According to DFT (r2SCAN), the Mg-Hf-Pt-Zn compound MgHfPtZn [P4/nmm, no. 129] has a density of 11.21 g/cm³ and a mean distance to the nearest neighbour of 2.780 Å.
At the DFT (r2SCAN) level, the Ag-Sn compound Ag3Sn2 [C2/m, no. 12] shows a density of 8.595 g/cm³, a mean distance to the nearest neighbour of 2.811 Å, a lattice constant a of 9.335 Å, a lattice constant b of 5.622 Å, a lattice constant c of 4.646 Å and a β of the conventional cell of 117.2 °.
According to DFT (r2SCAN), manganese iron silicide (Mn5Fe6Si) [Immm, no. 71] has a density of 7.768 g/cm³, a mean distance to the nearest neighbour of 2.434 Å, a lattice constant a of 3.997 Å, a lattice constant b of 5.659 Å, a lattice constant c of 12.06 Å and a mean distance from the Fe site to its 8 nearest neighbours of 2.453 Å.
According to DFT (r2SCAN), the Mo-Au compound MoAu4 [I4/m, no. 87] has a density of 17.21 g/cm³, a mean distance to the nearest neighbour of 2.843 Å, a lattice constant a of 6.426 Å, a lattice constant c of 4.130 Å and a mean distance from the Au site to its 12 nearest neighbours of 2.893 Å.
According to DFT (r2SCAN), cadmium hafnate [R-3, no. 148] has a density of 8.577 g/cm³, a mean distance to the nearest neighbour of 2.078 Å, a lattice constant a of 5.509 Å, a lattice constant c of 14.98 Å and a mean distance from the Cd site to its 6 nearest neighbours of 2.354 Å.
According to r2SCAN+D3(BJ), C6H2F2N2O [P2_12_12_1, no. 19] has a density of 1.759 g/cm³, a mean distance to the nearest neighbour of 1.253 Å and a lattice constant b of 6.911 Å.
At the DFT (r2SCAN) level, the Mo-Fe-Ga compound MoFeGa [I4mm, no. 107] (remark: doubtful) shows a density of 9.437 g/cm³, a mean distance to the nearest neighbour of 2.489 Å, a lattice constant a of 2.833 Å, a lattice constant c of 9.711 Å and a mean distance from the Mo site to its 13 nearest neighbours of 2.725 Å.
At the r2SCAN+D3(BJ) level, HfNbSnS6 [P-31c] shows a density of 4.880 g/cm³, a mean distance to the nearest neighbour of 2.498 Å, a lattice constant a of 6.293 Å and a lattice constant c of 11.56 Å.
At the DFT (r2SCAN) level, antimony telluride [R-3c, no. 167] shows a density of 5.734 g/cm³, a mean distance to the nearest neighbour of 3.021 Å, a lattice constant a of 7.671 Å, a lattice constant c of 21.36 Å and a mean distance from the Te site to its 4 nearest neighbours of 3.082 Å. When Sb2Te3 (R-3m) is measured, the density is 6.29 g/cm³ (solid at its melting point).
According to DFT (r2SCAN), ordered Rb2Zn0.5Cd0.5Ge0.5Sn0.5 [Cm, no. 8] (Cm configuration, 67% heteroatomic pairs) has a density of 3.835 g/cm³, a mean distance to the nearest neighbour of 3.132 Å, a lattice constant a of 15.75 Å, a lattice constant b of 11.19 Å, a lattice constant c of 10.54 Å and a β of the conventional cell of 96.22 °.
According to DFT (r2SCAN), calcium tantalum nitride (Ca2TaN3) [C2/m, no. 12] has a density of 6.530 g/cm³, a mean distance to the nearest neighbour of 2.214 Å, a lattice constant a of 5.672 Å, a lattice constant b of 9.818 Å, a lattice constant c of 5.859 Å and a β of the conventional cell of 109.1 °.
According to r2SCAN+D3(BJ), arsenic trisulfide [Pnma, no. 62] has a density of 3.754 g/cm³, a mean distance to the nearest neighbour of 2.279 Å, a lattice constant a of 11.17 Å, a lattice constant b of 3.533 Å, a lattice constant c of 11.03 Å and a mean distance from the S site to its first shell of neighbours of 2.376 Å. In experiments on As2S3 (orpiment, P21/c), the density is 3.52 g/cm³ (calculated from unit cell, X-ray).
According to DFT (r2SCAN), Be1 Cd7 S7 Se1 [R3m, no. 160] has a density of 4.668 g/cm³, a mean distance to the nearest neighbour of 2.467 Å, a lattice constant a of 4.092 Å, a lattice constant c of 80.88 Å and a mean distance from the Be site to its 4 nearest neighbours of 2.352 Å.
According to DFT (r2SCAN), aluminum vanadium niobium oxide (AlVNb2O8) [Cm, no. 8] (ferromagnetic (110) sheets with alternating magnetization) has a density of 4.425 g/cm³ and a mean distance to the nearest neighbour of 1.878 Å.
According to DFT (r2SCAN), the Ta-Co compound TaCo [P2_1/m, no. 11] has a density of 14.15 g/cm³, a mean distance to the nearest neighbour of 2.529 Å, a lattice constant a of 3.013 Å, a lattice constant b of 3.939 Å, a lattice constant c of 4.976 Å and a β of the conventional cell of 107.6 °.
At the r2SCAN+rVV10 level, zirconium nickel palladium phosphide (Zr4NiPd3P4) [Fmm2, no. 42] shows a density of 6.305 g/cm³, a mean distance to the nearest neighbour of 2.442 Å, a lattice constant a of 6.860 Å, a lattice constant b of 7.177 Å, a lattice constant c of 18.54 Å and a mean distance from the P site to its first shell of neighbours of 2.368 Å.
At the DFT (r2SCAN) level, the W-Ni compound WNi2 [C2/m, no. 12] shows a density of 13.69 g/cm³, a mean distance to the nearest neighbour of 2.523 Å, a lattice constant a of 8.335 Å, a lattice constant b of 3.493 Å, a lattice constant c of 5.322 Å and a β of the conventional cell of 109.4 °.
At the DFT (r2SCAN) level, MgZnSe2 [R3m] shows a density of 4.203 g/cm³, a mean distance to the nearest neighbour of 2.491 Å, a lattice constant a of 4.098 Å, a lattice constant c of 40.36 Å and a mean distance from the Se site to its 4 nearest neighbours of 2.515 Å.
According to r2SCAN+D3(BJ), ordered ZrSSe0.75Te0.25 [P3m1, no. 156] has a density of 4.806 g/cm³, a mean distance to the nearest neighbour of 2.632 Å, a lattice constant a of 3.745 Å, a lattice constant c of 24.40 Å and a mean distance from the Zr site to its 6 nearest neighbours of 2.653 Å.
At the DFT-PBEsol level, S4 Sn3 Te4 Zr1 [C2, no. 5] shows a density of 5.522 g/cm³, a mean distance to the nearest neighbour of 2.673 Å, a lattice constant a of 13.13 Å, a lattice constant b of 7.728 Å, a lattice constant c of 7.570 Å and a β of the conventional cell of 121.8 °.
According to DFT (r2SCAN), the La-Ru-In compound La3RuIn [Fmmm, no. 69] has a density of 7.340 g/cm³, a mean distance to the nearest neighbour of 2.958 Å, a lattice constant a of 6.934 Å, a lattice constant b of 10.11 Å, a lattice constant c of 16.34 Å and a mean distance from the In site to its first shell of neighbours of 2.804 Å.
According to DFT (r2SCAN), B2 RhGa has a density of 10.57 g/cm³, a mean distance to the nearest neighbour of 2.602 Å, a lattice constant a of 3.004 Å and a mean distance from the Rh site to its 8 nearest neighbours of 2.602 Å. Measurements on it find a = 3.01 Å (CsCl type).
According to DFT (r2SCAN), yttrium osmium oxide (Y6OsO12) [R-3, no. 148] has a density of 5.928 g/cm³, a mean distance to the nearest neighbour of 2.098 Å, a lattice constant a of 9.763 Å, a lattice constant c of 9.323 Å and a mean distance from the Os site to its 6 nearest neighbours of 1.948 Å.
At the DFT (r2SCAN) level, gold nickel fluoride (AuNiF6) [P-3, no. 147] shows a density of 6.100 g/cm³, a mean distance to the nearest neighbour of 1.943 Å, a lattice constant a of 4.951 Å and a lattice constant c of 14.22 Å.